Calculated properties

Within r²SCAN on HSE06 geometries, Zn on Al's site in alpha-Al2O3 (R-3c) (charge +1, spin 1, about C3 symmetry, nucleus: O with 4 Al at 1.86 to 1.99 Å, 3.81 Å from the atom with the most spin, mean of 3 alike) is found to have a quadrupole coupling eQVzz/h of ¹⁷O of 2.26 MHz and a net spin on the atom (in its Voronoi cell) of 0.029 electrons.
A defect pair of fluorine replacing oxygen and fluorine in an interstitial position in α-quartz SiO2 (charge -1, spin 1/2, about C1 symmetry, nucleus: O with 2 Si at 1.61 to 1.65 Å, 1.65 Å from the atom with the most spin) was studied in r²SCAN on HSE06 geometries (remark: this charge is never the stable one), where its quadrupole coupling eQVzz/h of ¹⁷O equals -5.48 MHz and its net spin on the atom (in its Voronoi cell) equals 0.027 electrons.